First-principles data

Task: estimate the ωB97M-V with measured sublimation enthalpies result for the reaction 3 MoO2I2(g) + 4 CO(g) → Mo(s) + 2 MoOI3(g) + 4 CO2(g) (remark: this method missed its lab check).
Answer: reaction enthalpy at 298 K -3.82 eV

Q: What does ωB97M-V with measured sublimation enthalpies give for the reaction Ru(acac)2(CO)2(g) + 18 H2O(g) → Ru(s) + 12 CO2(g) + 25 H2(g) (acac: acetylacetonate) (remark: this method missed its lab check)?
A: The reaction enthalpy at 298 K is 7.94 eV.